Al1 B1 O4 Sr1 (space group P6_3) by r2SCAN → net magnetic moment 0.00 μB per atom
H3 Mn1 Na1 (space group Pm-3m) by r2SCAN → net magnetic moment 0.83 μB per atom
Cs2 Cu1 F4 (space group Cmce) by r2SCAN (remark: the magnetic order is undecided) → net magnetic moment 0.14 μB per atom
Br2 Sn1 (space group Pmn2_1) by rVV10 → net magnetic moment 0.00 μB per atom
Ac1 Li1 O8 S2 (space group P-3m1) by r2SCAN → net magnetic moment 0.00 μB per atom
Au1 Ge1 La1 Zn1 (space group Amm2) by r2SCAN → net magnetic moment 0.00 μB per atom
Fe1 Ni2 Pt1 (space group I-4m2) by PBE → net magnetic moment 1.14 μB per atom
Al1 Na1 O6 Pd2 (space group Cmcm) by r²SCAN+rVV10 → net magnetic moment 0.00 μB per atom
NiSnO2(OH)2 (space group P21/c) by r²SCAN+rVV10 → net magnetic moment 0.00 μB per atom
KAg2NbS4 (space group I-42m) by HSEsol → net magnetic moment 0.00 μB per atom
CsLiBeO2 (space group Pbcm) by r²SCAN+rVV10 → net magnetic moment 0.00 μB per atom
Cd1 F2 O1 Pb1 (space group Cmcm) by r²SCAN+rVV10 → net magnetic moment 0.00 μB per atom
Hg1 In6 Sm1 (space group P4/mmm) by r2SCAN (remark: 4f moments left out) → net magnetic moment 0.00 μB per atom
Pb3ZrF10 (space group Cmcm) by PBE0 → net magnetic moment 0.00 μB per atom
Cu3 Sc1 Se3 (space group R-3) by r2SCAN → net magnetic moment 0.00 μB per atom
Li2MnOSe (space group Imma) by r2SCAN → net magnetic moment 0.00 μB per atom